a-Ga-Zn-O (cation ratio Ga:Zn = 2:1), O atom (bonded to 3 Ga; 2.96 Å from the defect) at interstitial H (charge -1; as a hydroxyl; nearest metals Ga at 2.4 Å, Zn at 2.5 Å, Zn at 2.7 Å, Ga at 3.2 Å and Ga at 3.2 Å) / LAK on r2SCAN geometries (remark: such values missed their lab check; a learned potential made the glass; metals trap two of the electrons) / ¹⁷O C_Q 5.32 MHz
B- and P-doped silica glass with B:P:Si = 3:2:14 (simulated as Si28B6P4O75), reaction Si-O + HCl → Si-Cl + H-O of one molecule with one Si-O bond, one representative site, d(Si–O) = 1.61 Å, ∠Si–O–Si = 147°, attacked Si bound to 4 O, leaving O to 2 Si / rev-vdW-DF2 on r2SCAN+rVV10 geometries (remark: not checked against measurements; the glass is a bond-switching model) / E(pre-reaction complex) − E(empty glass) − E(free molecule) -0.30 eV
the transition state of the gas-phase silylation Co(EtCp)2 + SiH4 → Co(EtCp)(SiH3) + EtCpH, quartet path; EtCpH: 1-ethylcyclopentadiene / ωB97X-D3(BJ) / r_Co–C (breaking bond) 2.30 Å / MBO of the breaking Co–C bond 0.92 / r_H–Si (breaking bond) 1.91 Å / MBO of the breaking H–Si bond 0.33 / length of the forming Co–Si bond 2.48 Å / Mayer bond order between the bond-forming Co and Si atoms 0.62
a-In-Ga-O (cation ratio In:Ga = 1:5), O atom (bonded to 3 Ga at 1.86 to 1.94 Å), pristine, quenched model 3 / r2SCAN meta-GGA (remark: such values missed their lab check; a learned potential made the glass) / ¹⁷O C_Q 4.96 MHz / EFG asymmetry parameter η 0.28
the transition state for diffusion of Cl into the Si-terminated hexagonal MoSi2(10-11) surface, 1.4 Cl atoms/nm², between its most stable site on the surface and that up to 2.15 Å deep / rev-vdW-DF2 (remark: the saddle leads to a state with a displaced host atom) / frozen-host vibration frequency of the chlorine atom for the softer of its two modes transverse to the path 386 cm-1 / wavenumber ν̃ of the higher of two localised Cl modes across the path in a static lattice 434 cm-1
non-crystalline In–Ga–Zn oxide with [In]:[Ga]:[Zn] = 5:1:6, O atom (bonded to 3 In and 1 Zn; 3.11 Å from the defect) at an O vacancy (charge +2; the missing O was bonded to 2 In and 2 Zn; nearest metals Zn at 2.1 Å, In at 2.2 Å, In at 2.3 Å, Zn at 2.4 Å and Zn at 3.2 Å) / HSE06 on r2SCAN geometries (remark: such values missed their lab check; a learned potential made the glass) / ¹⁷O C_Q 2.07 MHz
4H-silicon carbide, aluminum-on-carbon substitution (Al_{C}), 4H host, Al at a hexagonal C site (off-site relaxed, interstitial + vacancy-like), charge +3, 2 unpaired electrons, without free-carrier scattering, averaged over all directions / r2SCAN + T-matrix and Boltzmann transport (remark: this method missed its lab check on dopants that give free carriers; the defect's scattering is probably a little low; leaves out scattering by the defect's spin or reorientation) / phononic thermal conductivity at 300 K with 1 × 10¹⁷ defects per cubic centimeter 425 W/mK / 300 K lattice thermal conductivity at a defect density of 1E18 cm-3 402 W/mK / phononic thermal conductivity at 300 K with 1 × 10¹⁹ defects per cubic centimetre 303 W/mK / lattice thermal conductivity (LTC) with 1 × 10^20 defects/cm^3 at T = 300 K 154 W/mK
a W vacancy near the interface of amorphous HfO2 on monolayer WSe2, 3.2 Å into the monolayer WSe2 from interface 2, at a site bonded to 6 Se / TASK (remark: one site in one model; the carrier is trapped on other atoms nearby; a broken-symmetry spin state; the same calculation in HSE06 missed its lab check) / (-1/-2) charge transition level above the VBM of monolayer WSe2 0.77 eV